{"formula": "methylated amorphous SiO₂ with 2.8 × 10¹⁴ Si-CH₃/cm² and 1.4 × 10¹⁴ OH/cm² (SiOCH model)", "case": "reaction O-H* + Ru(EtCp)2 → O-Ru(EtCp)* + EtCpH (Ru(EtCp)2 = bis(ethylcyclopentadienyl)ruthenium) at a full inhibitor layer of (diethylamino)trimethylsilane (bound by SiMe3(NEt2) + H* → SiC3H9* + C4H11N; 0.7 per nm²), A = 1.45 nm², P = 10 Pa", "xc": "transition-state theory on r2SCAN+rVV10", "remark": "not checked against measurements; one patch of a glass that a learned potential made; the slab may have a lower form; with estimated vibrations", "log10 of the first-order rate constant for desorption of the gaseous product in s⁻¹ at 250 °C": 6.7, "log10 of the reactive sticking probability at 250 °C": -22.7}
{"formula": "amorphous Si₃N₄ surface with 4.3 NH₂ nm⁻² and 4.3 NH nm⁻²", "case": "reaction N-H* + SiH3(nBu) → N-SiH2(nBu)* + H2 (SiH3(nBu) = butylsilane), A = 1.16 nm², P = 10 Pa", "xc": "transition-state theory on HSE06-D3(BJ)//r2SCAN+rVV10", "remark": "not checked against measurements; its edge-sharing tetrahedra may be unusually reactive; one patch of a glass that a learned potential made; the slab has a lower form", "log10 of the first-order rate constant for desorption of the gaseous product in s⁻¹ at 250 °C": 12.8}
{"formula": "H/Si(100)-(2×1) at one H per dimer atom", "case": "reaction Si-H* + BuPO3H2 → Si-O2P(OH)Bu* + H2 (BuPO3H2 = butylphosphonic acid), A = 1.18 nm², P = 10 Pa", "xc": "transition-state theory on HSE06-D3(BJ)//r2SCAN+rVV10", "remark": "not checked against measurements", "log10 of the first-order rate constant for desorption of the gaseous product in s⁻¹ at 250 °C": 12.4}
{"formula": "hydroxylated monoclinic ZrO₂ (1̄11) surface with a bridging OH density of 4.5 nm⁻²", "case": "reaction C4H9S* + H2O → BuSH + OH* at a full inhibitor layer of butanethiol (bound by BuSH + OH* → C4H9S* + H2O; 3.0 per nm²), A = 1.33 nm², P = 10 Pa", "xc": "transition-state theory on r2SCAN+rVV10", "remark": "this method missed its lab check on layers' densities and losses", "log10 of the first-order rate constant for desorption of the gaseous product in s⁻¹ at 250 °C": 8.9, "log10 of the reactive sticking probability at 250 °C": -2.8}
{"formula": "amorphous Al₂O₃ with 7.2×10¹⁴ OH/cm²", "case": "reaction O-H* + MoOF4 → O-MoOF3* + HF at a full inhibitor layer of (dimethylamino)trimethylsilane (bound by SiMe3(NMe2) + H* → SiC3H9* + C2H7N; 2.7 per nm²), A = 1.11 nm², P = 10 Pa", "xc": "transition-state theory on r2SCAN+rVV10", "remark": "not checked against measurements; one patch of a glass that a learned potential made; the slab has a lower form; with estimated vibrations", "log10 of the first-order rate constant for desorption of the gaseous product in s⁻¹ at 400 °C": 12.3, "log10 of the reactive sticking probability at 400 °C": -6.4}
{"formula": "amorphous Ta2O5 with 4.7 OH per nm²", "case": "reaction [C2H3O2]H* + Ru(EtCp)2 → [C2H3O2]Ru(EtCp)* + EtCpH (Ru(EtCp)2 = bis(ethylcyclopentadienyl)ruthenium) at a full inhibitor layer of acetic acid (bound by AcOH + OH* → C2H3O2* + H2O; 3.9 per nm²), 1.27 nm² cell, gas at 10 Pa", "xc": "transition-state theory on r2SCAN+rVV10", "remark": "not checked against measurements; one patch of a glass that a learned potential made; the reference layer relaxed to a lower form; the slab has a lower form; with estimated vibrations", "log10 of the first-order rate constant for desorption of the gaseous product in s⁻¹ at 250 °C": 7.6, "log10 of the reactive sticking probability at 250 °C": -13.4}
{"formula": "amorphous TiO2 with 4.1 OH per nm²", "case": "reaction Ru(tmm)(CO)3 → Ru(tmm)(CO)2* + CO (Ru(tmm)(CO)3 = tricarbonyl(trimethylenemethane)ruthenium) at a full inhibitor layer of bis(dimethylamino)dimethylsilane (bound by SiMe2(NMe2)2 + H* → SiC4H12N* + C2H7N; 2.0 per nm²), 1.46 nm² cell, gas at 10 Pa", "xc": "transition-state theory on r2SCAN+rVV10", "remark": "not checked against measurements; one patch of a glass that a learned potential made; with estimated vibrations", "log10 of the first-order rate constant for desorption of the gaseous product in s⁻¹ at 250 °C": 11.4, "log10 of the reactive sticking probability at 250 °C": -17.9}
{"formula": "amorphous HfO2 with 6.7 OH per nm²", "case": "reaction C2H5S* + H* → EtSH at a full inhibitor layer of ethanethiol (bound by EtSH + OH* → C2H5S* + H2O; 3.3 per nm²), 1.19 nm² cell", "xc": "transition-state theory on r2SCAN+rVV10", "remark": "this method missed its lab check on layers' densities and losses; one patch of a glass that a learned potential made; the reference surface relaxed to a lower form", "log10 of the first-order rate constant for desorption of the gaseous product in s⁻¹ at 250 °C": 3.4}